First-principles data

| formula | system | theory | remark | result |
|---|---|---|---|---|
| AlF₂* on Rh(100) | - | r²SCAN+rVV10//rev-vdW-DF2 | the same calculation in rev-vdW-DF2 missed its lab check | energy of formation from Al(s), HF(g) and H₂(g) -4.49 eV |
| oxygen vacancy near the Al₂O₃/In₀.₅Ga₀.₅As(110) interface | 3.3 Å into the amorphous Al2O3 from interface 2, the lower (110) face of In0.5Ga0.5As against Al2O3, at a site bonded to 3 Al, Fermi level at the VBM of In0.5Ga0.5As, against O2 molecules | r²SCAN | one site in one model; not checked against measurements | E_f (q = 0) 6.64 eV |
| Cl at an interstitial site in amorphous In-Ga-Zn oxide (In:Ga:Zn = 1:3:6 at. ratio) | site where the -1 charge state is a chloride anion, Cl coordinated to one In at 2.55 Å and two Zn at 2.58 and 2.64 Å, EF at the conduction band edge, with respect to 1/2 Cl₂ | DD-PBE0 | a learned potential made the glass; not checked against measurements; one site in one model | E_f (q = -1) -1.97 eV |
| surface-bound CH₂C(C)CH₂ on aluminum-terminated NiAl(100) | - | RPBE//rev-vdW-DF2 | the same calculation in rev-vdW-DF2 missed its lab check | formation energy referenced to gas-phase CH₄ and H₂ 4.31 eV |
| Al(N(CH3)2)(acac) adsorbed on Al/Cu-terminated η2-CuAl(001) (axes b < c < a) | acac: acetylacetonate | RPBE//rev-vdW-DF2 | the same calculation in rev-vdW-DF2 missed its lab check | formation energy E_f with respect to solid aluminum and gaseous CH₄, H₂O, NH₃ and H₂ 6.26 eV |
| arsenic vacancy near the interface between Al₂O₃ and In-terminated InAs(001) | 2.0 Å into the InAs from interface 1, the upper cation-terminated (001) face of InAs against Al2O3, at a site bonded to 4 In, Fermi level at the VBM of InAs, against grey As | HISS | one site in one model; a nearby site is lower; a lower state of another sort isn't counted; includes a wider rearrangement of the stack; the defect moves or rebonds away from this site; not converged with the cell's size; not checked against measurements | E_f (q = +1) 1.01 eV |
| oxygen interstitial (O_i) in amorphous In-Zn oxide with In:Zn = 1:5 | site adopting a peroxide structure at charge 0, where one O sits 2.16 and 2.21 Å from two In and the other 1.97 and 2.00 Å from two Zn, electron chemical potential at the CBM, energies relative to ½O₂ | r²SCAN | a learned potential made the glass; not checked against measurements, and a related check on crystals missed; one site in one model; includes a lasting rearrangement of the glass | E_f (q = -2) -1.00 eV |
| CH₂ adsorbed on Mo(110) already carrying 2.9 (CH₃)₃CN adsorbates per square nanometre | 1.75 nm² surface supercell | rev-vdW-DF2 | this method missed its lab check on clean surfaces | formation energy referenced to gas-phase CH₄ and H₂ 0.37 eV |